Calculated properties

Ti2Fe2C (311) surface (Fd-3m, #227)
functional: r²SCAN
surface formation energy: 2.55 J m-2

Ti2O3 (Im-3m), (100) surface
functional: r²SCAN
surface formation energy: 0.78 J m-2